First-principles data

Crystal, Symmetry, Theory, Remark, E_f [eV/atom]
In₂GeO, I4̄2d, HSE, doubtful: it includes the strain energy of another functional's geometry, -0.5
Nb₅Ag₂, I4/mmm, PET-OMat-S (machine-learned potential), -, 0.1
Mg₃BN₃, P6₃/mmc, WC, doubtful: it includes the strain energy of another functional's geometry, -0.9
Cs2ZnCdAs2, P-4m2, GGA-PBEsol, -, -0.4